Computed values

compound	space group	theory	result
silver zinc phosphate	No. 82	PBEsol	G_VRH 18.06 GPa; E_VRH 50.44 GPa; C11 107.0 GPa; C12 65.22 GPa; C13 73.97 GPa
Sr2SiO4	Fddd	rigid-ion Morse (force field)	G_VRH 26.70 GPa; E_VRH 71.12 GPa; Poisson's ratio (Voigt–Reuss–Hill average) 0.332; polycrystalline longitudinal sound velocity 5.114 km/s; aggregate shear-wave velocity VS 2.565 km/s; Debye temperature (elastic) 342.6 K
lanthanum yttrium oxide	No. 148	PBEsol	G_VRH 48.08 GPa; E_VRH 127.8 GPa; C11 230.6 GPa; C12 126.7 GPa; C13 84.30 GPa; C33 136.7 GPa
ordered AlAs0.8Sb0.2	No. 44	MACE-MPA-0 (machine-learned potential)	G_VRH 32.36 GPa; E_VRH 84.79 GPa; Poisson's ratio (Voigt–Reuss–Hill average) 0.310; empirically estimated Vickers hardness 4.887 GPa; polycrystalline longitudinal sound velocity 5.572 km/s; aggregate shear-wave velocity VS 2.925 km/s
Pt3Pd2	No. 139	EAM (force field)	G_VRH 63.66 GPa; E_VRH 177.1 GPa; C11 371.8 GPa; C12 204.5 GPa; C13 241.5 GPa; C33 320.3 GPa
ordered Ca3Si0.5Ge0.5O	No. 225	r2SCAN	G_VRH 55.64 GPa; E_VRH 130.0 GPa; Poisson's ratio (Voigt–Reuss–Hill average) 0.168; polycrystalline longitudinal sound velocity 6.859 km/s; aggregate shear-wave velocity VS 4.333 km/s; Debye temperature (elastic) 515.2 K
Ca2ZnO3	No. 71	rigid-ion Morse (force field)	G_VRH 65.41 GPa; E_VRH 167.7 GPa; Poisson's ratio (Voigt–Reuss–Hill average) 0.282; polycrystalline longitudinal sound velocity 7.000 km/s; aggregate shear-wave velocity VS 3.857 km/s; Debye temperature (elastic) 556.2 K
Sr2N2F	C2/c	PET-MAD-S 1.6 (machine-learned potential)	G_VRH 27.48 GPa; E_VRH 70.30 GPa; Poisson's ratio (Voigt–Reuss–Hill average) 0.279; polycrystalline longitudinal sound velocity 4.668 km/s; aggregate shear-wave velocity VS 2.585 km/s; Debye temperature (elastic) 327.5 K